| Formula | Symmetry | Functional | Result |
|---|---|---|---|
| Ag₂OF | Pbam | PET-MAD, harmonic, on a structure that the potential relaxed and DFT didn't | wavenumber of the lowest-lying q = 0 optical phonon computed with an ML potential (negative for an unstable mode) -6 1/cm; highest Γ-point phonon frequency without LO-TO splitting (machine-learning potential) 516 1/cm; lowest cell-doubling zone-boundary phonon frequency (MLIP, imaginary modes shown as negative) -43 1/cm; most negative phonon frequency (MLIP, 0 if no imaginary modes) -43 1/cm; MLIP maximum phonon frequency 528 1/cm |
| TiCu₃Au₂ | I4/mmm | DFT-r2SCAN | ΔHf -0.14 eV per atom |
| Li₂NiSc₂S₅ | R-3m | DFT-r2SCAN | ΔHf -1.53 eV per atom |
| LiV₃Te₄ | P6₃/mmc | r²SCAN+rVV10 | mean atomic volume 22.4 Å³ per atom |
| B₃Se (0001) | P-3m1 | r²SCAN+rVV10 | γ_surf 0.17 J/m^2 |
| Fe2RuPdP4 | P-1 | r²SCAN+rVV10 | mean atomic volume 12.6 Å³ per atom |
| HgZnF4 | P2/c | DFT-r2SCAN | ΔHf -2.08 eV per atom |
| MnCo2Ir | P4/nmm | DFT-r2SCAN | magnetic moment 2.01 μ_B/atom |